First-principles data

formula	symmetry	functional	result
NiFeSe2	P-4m2	r2SCAN+rVV10	mean Bader charge (Ni) 0.26 e; mean Bader charge (Fe) 0.85 e; mean Bader charge (Se) -0.56 e
NpHAt2	R3m	r2SCAN+rVV10	mean Bader charge (Np) 1.69 e; mean Bader charge (H) -0.62 e; mean Bader charge (At) -0.54 e
Na2Cr2TiS6	C2/m	r2SCAN meta-GGA	mean Bader charge (Na) 0.86 e; mean Bader charge (Cr) 1.42 e; mean Bader charge (Ti) 1.91 e; mean Bader charge (S) -1.08 e
MoFeP	Pnma	r2SCAN meta-GGA	mean Bader charge (Mo) 0.84 e; mean Bader charge (Fe) 0.09 e; mean Bader charge (P) -0.93 e
In3Ga7Sn2	P2/m	r2SCAN meta-GGA	mean Bader charge (In) 0.21 e; mean Bader charge (Ga) -0.09 e; mean Bader charge (Sn) -0.01 e
Sr3Pb2SnSe6	C2/m	r2SCAN+rVV10	mean Bader charge (Sr) 1.49 e; mean Bader charge (Pb) 0.98 e; mean Bader charge (Sn) 0.97 e; mean Bader charge (Se) -1.23 e
galenobismutite (PbBi2S4)	-	r2SCAN+rVV10	mean Bader charge (Pb) 1.11 e; mean Bader charge (Bi) 1.37 e; mean Bader charge (S) -0.96 e
Ta5Nb5Si6	Cm	r2SCAN meta-GGA	mean Bader charge (Ta) 0.71 e; mean Bader charge (Nb) 0.80 e; mean Bader charge (Si) -1.25 e
Sr2PdAu4Ge3	P-4m2	r2SCAN meta-GGA	mean Bader charge (Sr) 1.46 e; mean Bader charge (Pd) -0.30 e; mean Bader charge (Au) -0.76 e; mean Bader charge (Ge) 0.14 e
LaMgIr	Pnma	r2SCAN meta-GGA	mean Bader charge (La) 1.33 e; mean Bader charge (Mg) 1.44 e; mean Bader charge (Ir) -2.77 e
ErMgSn	I4/mmm	r2SCAN meta-GGA	mean Bader charge (Er) 1.44 e; mean Bader charge (Mg) 1.19 e; mean Bader charge (Sn) -2.57 e
CaPt2Al	P63/mmc	r2SCAN meta-GGA	mean Bader charge (Ca) 1.42 e; mean Bader charge (Pt) -1.68 e; mean Bader charge (Al) 1.94 e
Cs2MnSiSe4	Fddd	r2SCAN+rVV10	mean Bader charge (Cs) 0.82 e; mean Bader charge (Mn) 1.05 e; mean Bader charge (Si) 2.20 e; mean Bader charge (Se) -1.22 e
Rb2Ni3PdF12	R-3m	r2SCAN+U	mean Bader charge (Rb) 0.94 e; mean Bader charge (Ni) 1.52 e; mean Bader charge (Pd) 1.86 e; mean Bader charge (F) -0.69 e
Sc2AuSi2	C2/m	r2SCAN meta-GGA	mean Bader charge (Sc) 1.52 e; mean Bader charge (Au) -1.49 e; mean Bader charge (Si) -0.78 e
AgCuAl2S4	I-42m	r2SCAN meta-GGA	mean Bader charge (Ag) 0.41 e; mean Bader charge (Cu) 0.54 e; mean Bader charge (Al) 2.33 e; mean Bader charge (S) -1.40 e